Calculated properties

Q: What does DFT-r2SCAN give for La2Au (space group Pnma)?
A: The formation enthalpy is -0.6 eV atom⁻¹.

Task: estimate the DFT-r2SCAN result for the copper nickel palladium oxide CuNiPdO4 (space group Imma).
Answer: formation enthalpy -0.8 eV atom⁻¹

Task: estimate the r2SCAN+rVV10 result for the thallium yttrium telluride TlYTe2 (space group R-3m).
Answer: formation enthalpy -1.2 eV atom⁻¹

Q: What does r2SCAN+U give for Ca8YCr7F40 (space group P-1)?
A: The formation enthalpy is -3.6 eV atom⁻¹.

Task: estimate the DFT-r2SCAN result for the copper indium oxide Cu6InO8 (space group Fm-3m).
Answer: formation enthalpy -0.9 eV atom⁻¹

Task: estimate the r2SCAN+U result for the calcium iron aluminum oxide Ca8Fe5Al3O20 (space group P1).
Answer: formation enthalpy -2.8 eV atom⁻¹

Q: What does r2SCAN+rVV10 give for BiSnO2Cl (space group I4mm)?
A: The formation enthalpy is -1.5 eV atom⁻¹.

Task: estimate the DFT-r2SCAN result for the niobium vanadium silicide Nb4VSi3 (space group I4/mcm).
Answer: formation enthalpy -0.7 eV atom⁻¹

Q: What does r2SCAN+rVV10 give for BiCoO(AsO4) (space group P-1)?
A: The formation enthalpy is -1.4 eV atom⁻¹.

Q: What does DFT-r2SCAN give for beta-NiZn (space group Pm-3m) (no spin)?
A: The formation enthalpy is -0.2 eV atom⁻¹.

Q: What does r2SCAN+rVV10 give for Tl16Hg7MoTe16 (space group Cm)?
A: The formation enthalpy is -0.2 eV atom⁻¹.

Q: What does r2SCAN+rVV10 give for the zirconium telluride Zr9Te17 (space group P3m1) (no spin)?
A: The formation enthalpy is -1.0 eV atom⁻¹.

Q: What does DFT-r2SCAN give for intermetallic Zr4CoCu (space group P4/mcc)?
A: The formation enthalpy is -0.1 eV atom⁻¹.

Task: estimate the DFT-PBEsol result for the cerium nickel silicide CeNi2Si3 (space group I4/mmm).
Answer: formation enthalpy -0.7 eV atom⁻¹

Q: What does DFT-HSE06 give for the strontium dysprosium molybdenum oxide Sr2DyMoO6 (space group P2_1/c)?
A: The formation enthalpy is -2.9 eV atom⁻¹.

Task: estimate the DFT-r2SCAN result for intermetallic ZnAl3 (space group Pm-3m).
Answer: formation enthalpy 0.0 eV atom⁻¹

Q: What does DFT-r2SCAN give for Cd4BeTe5 (space group R3m)?
A: The formation enthalpy is -0.5 eV atom⁻¹.

Task: estimate the DFT-r2SCAN result for the yttrium nickel germanide Y2NiGe (space group P2_1/m).
Answer: formation enthalpy -0.7 eV atom⁻¹

As measured, SrSe (Fm-3m) has a formation enthalpy of -385.8 kJ/mol, or -1.999 eV/atom (298 K).
Q: What does r2SCAN+rVV10 give for rock-salt SrSe (space group Fm-3m)?
A: The formation enthalpy is -2.4 eV atom⁻¹.

Q: What does DFT-r2SCAN give for the calcium gold phosphide CaAu2P4 (space group Fddd)?
A: The formation enthalpy is -0.4 eV atom⁻¹.

Task: estimate the DFT-r2SCAN result for Na2GeTeO6 (space group P-31c).
Answer: formation enthalpy -1.7 eV atom⁻¹

Task: estimate the DFT-HSE06 result for SrSmGa3O7 (space group Cmm2).
Answer: formation enthalpy -2.5 eV atom⁻¹

Task: estimate the DFT-r2SCAN result for intermetallic GdNi2Sn2 (space group P4/nmm).
Answer: formation enthalpy -0.5 eV atom⁻¹

Q: What does r2SCAN+rVV10 give for AgIn2AsTe2 (space group I-4m2)?
A: The formation enthalpy is -0.3 eV atom⁻¹.

Task: estimate the r2SCAN+rVV10 result for Ag2SiS3 (space group Cmc2_1).
Answer: formation enthalpy -0.4 eV atom⁻¹

Task: estimate the DFT-HSE06 result for Hg27S26Cl (space group F-43m).
Answer: formation enthalpy -0.3 eV atom⁻¹

Q: What does DFT-r2SCAN give for HfTi6Mn2 (space group C2/m)?
A: The formation enthalpy is 0.0 eV atom⁻¹.

Q: What does r2SCAN+rVV10 give for SbTeSe4 (space group P2/m)?
A: The formation enthalpy is -0.1 eV atom⁻¹.

Measurements on Ni3Sn (P63/mmc) find a formation enthalpy of -24.6 kcal/mol (MgCd3 type, 298 K).
Task: estimate the DFT-r2SCAN result for D019 Ni3Sn.
Answer: formation enthalpy -0.1 eV atom⁻¹

Task: estimate the DFT-r2SCAN result for the zinc manganese oxide Zn2Mn3O8 (space group C2/m).
Answer: formation enthalpy -1.9 eV atom⁻¹

Task: estimate the r2SCAN+U result for the lithium chromium titanium oxide Li4Cr5Ti3O16 (space group Cm).
Answer: formation enthalpy -2.6 eV atom⁻¹

Task: estimate the DFT-r2SCAN result for intermetallic Co4Ga3Pb (space group R-3m).
Answer: formation enthalpy 0.1 eV atom⁻¹